formula  symmetry  case  theory  surface energy [J/m²]
Zr4Ru  I4/m, #87  (100) surface  r2SCAN  1.77
MgAl3SbO8  R-3m  (10-14) surface  r2SCAN  0.51
InSn2Sb  Pmmn  (001) surface  r2SCAN+rVV10  0.63
D019 Mn3Sn  -  (11-20) surface  r2SCAN  1.23
NbMn2AlC2  P63/mmc, #194  (0001) surface  r2SCAN  1.81
Sc2Be3C3  P63/mmc, #194  (0001) surface  r2SCAN  1.80
YAlB4  Cmmm  (201) surface  r2SCAN  2.07
carbon monoxide (CO)  Pnma, #62  (001) surface  r2SCAN+rVV10  0.06
CrMoO3  P-3, #147  (01-12) surface  r2SCAN+U  1.54
trimanganese silicide (Mn3Si)  Pm-3n, #223  (310) surface  r2SCAN  1.57
Cr5Te6  P-31m, #162  (11-21) surface  r2SCAN  0.43
CuTi2Te4  Fd-3m, #227  (100) surface  r2SCAN  0.37